Computed values

Q: What does r²SCAN give for intergranular diffusion of oxygen along the Σ3(111)[1-10] symmetrical tilt boundary of bcc tantalum (remark: this method missed its lab check)?
A: The solute segregation energy from the preferred site in bulk tantalum (negative for binding) is -0.59 eV.